Simulation summary

compound, system, method, remark, result
cyclo[CH₂CH₂CH₂CH₂CHCH]_ads → cyclo[CH₂CH₂CH₂CHCHCH]_ads + H_ads at the tungsten (110) surface, -, rev-vdW-DF2, not checked against measurements, ΔE of reaction with adsorbates at infinite separation -0.49 eV
"aqueous conversion of [TiOCl2(OH)(H2O)2]⁻ (distorted octahedral, singlet) to [TiOCl2(OH)]⁻ (tetrahedral, singlet)", any H2O consumed or released counted as liquid water, PBE0-D3(BJ)/SMD//B3LYP-D4 with no outer waters, not checked against measurements, standard Gibbs energy change at 25 °C -19.4 kJ mol⁻¹